{"formula": "orthorhombic HfTiSi4", "sg": "F222", "case": "(110) face, thickness t = 4.2 Å", "xc": "PET-MAD-S 1.6 (machine-learned potential)", "surface energy [J/m²]": 2.03}
{"formula": "PtSTe", "case": "sheet", "xc": "HSE06@PBE", "remark": "doubtful", "electron affinity (EA) [eV]": 5.16}